Simulation summary

[r²SCAN] Mn2Co4AlGe [R-3m], Cu_{Mn} defect, 1 in every 8 substituted: substitution energy = 1.15 eV
[r2SCAN+SOC] AuCu2AlS4 [I-42m]: density of states within about 0.4 eV of the Fermi level = 0.596 states/eV per atom
[GGA-PBEsol] K2SBr5Cl [I4mm]: mean electronic relative permittivity = 5.097, long-wavelength refractive index (mean over directions) = 2.258
[HISS+SOC] Mg2Pb3S3Se2 [R3m]: mean electron mass = 0.34 m_e
[GGA-PBEsol] pyrite-type SnO2 [Pa-3], Pt_{Sn} defect, 1 in every 16 substituted: theoretical widest gap near the Fermi level = 0.531 eV, theoretical gap between filled and empty levels = 0.531 eV; vs observed: SnO2 (P42/mnm): band gap 3.7 eV (n-type)
[HSE] CuPN2 [I-42d], B substituting for P, 1 in 8: theoretical widest gap near the Fermi level = 2.271 eV, theoretical gap between filled and empty levels = 0.687 eV, net spin moment of the cell = 2 μB, largest spin moment on one atom = 0.504 μB
[MS-PBEl] MoTlOCl4 [C2], nanosheet, N = 2 layers: largest spin moment on one atom = 0.826 μB
[PBEsol+DMFT] VCu2, (101) film, about 10 Å thick ({331} on the underlying cubic axes), with Ag for the outermost Cu: theoretical band gap = 0.00 eV
[HSEsol+SOC] TaCu2Zn3 [P4/mmm], (110) surface, 6.0 Å film: theoretical band gap = 0.00 eV
[GGA-PBEsol] Ba2PbF6 [Immm], (100) surface, 4.3 Å film: electron affinity = 0.96 eV
[r²SCAN] GaBNP, neutral N vacancy in a sheet, 32-atom cell: theoretical widest gap near the Fermi level = 1.302 eV, theoretical gap between filled and empty levels = 0.504 eV
[vdW-DF-cx] Li4Ca2MgSi2N6 [C2/m], Bi substituting for Si, 1 in 4 (remark: doubtful: it includes the strain energy of another functional's geometry): substitution energy = 7.52 eV
[HSE12s] MgTiPd [P4/nmm], Nb substituting for Ti, 1 in 8: density of states within about 0.4 eV of the Fermi level = 0.461 states/eV per atom
[HSE12s] RuCo2Cu2Al5 [Amm2]: net moment = 0.32 μB/atom
[r²SCAN] K5AuP2 [R-3m], (11-20) surface, 5.6 Å film (remark: doubtful: it includes the strain energy of another functional's geometry): surface energy = 0.33 J/m2
[LDA] Zr3AlS [Cmcm]: density of states within about 0.4 eV of the Fermi level = 0.708 states/eV per atom